Calculated properties

Crystal & Symmetry & System & Functional & Result & observed \\
\hline
Cd$_{5}$SeTe$_{4}$ & R3m, no. 160 & - & SevenNet-0 (machine-learned potential) & mean atomic volume 35.1 Å3/atom & - \\
Pd(110) & - & thickness t = 11.1 Å & GGA-PBE & WF 4.78 eV & work function = 5.2 eV (single crystal, (110) face, photoemission) \\